## Pb0.75Cr0.25S (space group Fm-3m), disordered solid solution
r²SCAN+rVV10 results
mixing enthalpy: 89.8 meV/atom
enthalpic interaction parameter: 0.958 eV per shared site
mass density: 6.92 g/cc
unit-cell volume increase over the Vegard value: 3.2 %

## ordered BeGeAs1.5P0.5 (space group C2), Al on the Be site, in the growth environment that most promotes this defect
r²SCAN with HSE06 band edges results
formation energy at the VBM for charge state +1: -0.05 eV
formation energy at the VBM for charge state 0: 1.25 eV

## SnBaSiSe4 (100) surface (space group P2_1/m), 2 Se termination above Si
r²SCAN+rVV10 results
perpendicular relaxation of the outermost selenium atoms away from the slab's central plane: -0.02 angstrom

## ZnAgPS4 (space group Pna2_1), Zn antisite on the S site, position 4a, x/a = 0.11, y/b = 0.75, z/c = 0.33
r²SCAN with HSE06 band edges results
300 K emission peak width (FWHM) for capture of a VBM hole by the -2 charge state: 0.37 eV